DFT results

rVV10 gives tetragonal Sn3ZnO4 (P4mm) (pressure: 4.5 GPa) an electron effective mass of 0.46 m_e. TPSS predicts that rhombohedral Al2Ga3PAs4 (R3m) has an electron effective mass of 0.08 m_e. GGA-PBE gives triclinic Na4TeO5 (P-1) (-2.4% (100) biaxial strain) an electron effective mass of 0.44 m_e. GGA-PBE gives an isolated sheet of SnSSe (remark: doubtful) an electron effective mass of 0.34 m_e.